According to LDA, KLuRuH6 [F-43m, #216] has a computed lowest direct bandgap of 2.285 eV.
According to B3LYP, YZnNS [R-3m, #166] has a computed lowest direct bandgap of 2.243 eV.